Calculated properties

## gaseous SiH2FI, name: fluoroiodosilane
ωB97X-D3(BJ) results
zero-point energy: 0.575 eV
lowest normal-mode frequency (harmonic): 195 cm⁻¹
harmonic wavenumber of the highest-frequency mode: 2307 cm⁻¹